crystal	space group	case	method	electrical resistivity in the T → 0 limit [micro-ohm cm]	residual electrical resistivity normalized by defect concentration [μΩ cm per % of sites]
nickel monosilicide (NiSi)	Pnma	tungsten atoms randomly occupying nickel lattice sites, 3.1 per 100 lattice sites, or 6% of the Ni sites, atoms at rest, averaged over directions	r²SCAN + Kubo-Greenwood on PBEsol geometries	74.8	24